* Ti6Ga2N [P4/mmm], Hg substituting for Ga, 1 in 8: DFT (LDA) (remark: doubtful: it includes the strain energy of another functional's geometry) substitution energy E_sub 0.36 eV
* spinel Ni2GeO4, Br at the O position (Br_{O}), 1 of 16 replaced: r2SCAN+rVV10 substitution energy E_sub 4.99 eV